Simulation summary

[PBEsol+U] ZnBe₄Se₅ (I4̄m2): m_h* (harmonic average over directions) = 0.381 m_e